[r2SCAN] GeSi3C3Sn in C2, neutral Sn-on-Si antisite (next to 2 C), 32-atom cell, from the pure elements: ΔEf = 2.23 eV
[rMS-RPBEl] Hf2CoN2 in I4/mmm: D(E) averaged from about 0.2 eV below to about 0.2 eV above EF = 0.369 states/eV per atom
[PBEsol] L12 TaCo3, Sn-for-Co substitution, 1/24 substitution: substitution energy E_sub = 0.98 eV
[PBEsol] Pb6CdTe7 in I4/mmm, Ag-for-Pb substitution (site 2 of 3), 1/12 substitution (remark: doubtful: the moment doesn't fit the electron count, so bands are partly filled on this k-mesh): net magnetic moment of the simulation cell (spin only) = 0.611 μ_B, largest on-site spin moment = 0.145 μ_B